Calculated properties

r2SCAN+rVV10 predicts that the (110) surface of wurtz-stannite AgCd2GaSe4 in Pmn21 (ending in Ag over Se) has an E_surf of 0.39 J/m².
r2SCAN+U predicts that a (001) slab of chromium(III) metaphosphate (CrP3O9) in P21/c (terminated by O (out of 3 O), with CrO (out of CrO3), O, O, P, P, half a plane of O, O, O (out of CrO2), 2 O (out of 3 O) and P beneath) has an E_surf of 0.92 J/m².
r2SCAN+rVV10 gives a (001) slab of CsSmZnTe3 in Cmcm (terminated by half a plane of CsZnTe, with Te beneath) an E_surf of 0.48 J/m².
r²SCAN gives a (110) slab of Cu2HfIn in Fm-3m (Cu2HfIn-terminated, with Cu2HfIn beneath) an E_surf of 1.57 J/m².
r²SCAN predicts that the (101) surface of Ti6In2N in P4/mmm (ending in half a plane of Ti over TiIn) has an E_surf of 2.06 J/m².
r²SCAN gives a (11-1) slab of SrP2 in P21/c (P-terminated, with P, Sr and P beneath) an E_surf of 0.70 J/m².
r2SCAN+rVV10 predicts that a (110) slab of Ba3AlO in Pm-3m (terminated by half a plane of Ba, with BaAlO beneath) has an E_surf of 0.56 J/m².
r²SCAN predicts that the (001) surface of ScPd2In4 in P4/mmm (ending in half a plane of Pd over 2 In) has an E_surf of 1.06 J/m².
r²SCAN gives the (100) surface of TbAsSe in Pnma (ending in Se over Tb) an E_surf of 0.40 J/m².
r²SCAN predicts that a (103) slab of Ruddlesden–Popper Li2La2Ti3O10 (terminated by half a plane of TiO, with O beneath) has an E_surf of 1.21 J/m².
r2SCAN+rVV10 gives a (001) slab of Ag(AsF6)2 in P-1 (F-terminated, with F and AsF beneath) (remark: The electron affinity lies outside the usual range, so it may be wrong) an E_surf of 0.12 J/m².
r²SCAN gives a (001) slab of LaNi2Si2 in I4/mmm (terminated by half a plane of La, with Si beneath) an E_surf of 1.51 J/m².